First-principles data

At the r2SCAN+rVV10 level, the reaction O-H* + Ti(NEtMe)4 → O-Ti(NEtMe)3* + HNEtMe (first ligand exchange) on OH-terminated α-cristobalite SiO2(101) with 4.9 OH nm⁻² as single silanols (1.63 nm² supercell) shows a final-state Ti–O bond length (new bond) of 1.87 angstrom.